{"compound": "monoclinic zirconium oxide", "space_group": "P21/c, No. 14", "system": "Nb_Zr-C_O complex, charge -2, spin 1/2, on the O site with 4 Zr at a mean 2.21 Å, about C1 symmetry, nucleus: Nb with 1 C at 2.02 Å and 6 O at 2.10 to 2.33 Å, part of the defect and with the most spin", "method": "DFT-HSE06", "remark": "transition-metal guests' couplings missed their lab check; much of the isotropic part may be the PAW potential's error; the PAW potential put a test molecule's isotropic part far off; the orbital term is left out, and may be large", "isotropic ⁹³Nb hyperfine coupling a [MHz]": -281}